Computed values

SiS2, sheet, two layers, parallel, S over S | r2SCAN+D3(BJ) | E_vac − E_VBM 6.73 eV